r2SCAN gives Ti4Sr4CN7 [P-42m] a formation energy of -1.37 eV per atom.

r²SCANh predicts that Mg16Sb8N23F [P1] has a formation energy of -0.61 eV per atom.

r2SCAN predicts that BiY2LuO7 [Cmcm] has a formation energy of -2.94 eV per atom.

r2SCAN predicts that CdPt4NaB2 [I-42m] has a formation energy of -0.37 eV per atom.

r2SCAN gives W2VNi3O12 [P2/c] a formation energy of -1.93 eV per atom.

r2SCAN predicts that SnCoZr [F-43m] has a formation energy of -0.42 eV per atom.

Experiment gives VB (Cmcm) a formation enthalpy of -33.1 kcal/mol (298 K). r2SCAN gives VB (vanadium monoboride) [Pnma] (no spin) a formation energy of -0.91 eV per atom.

r²SCAN+rVV10 predicts that AlIr2Ni2NaRbSi3 [P4mm] has a formation energy of -0.40 eV per atom.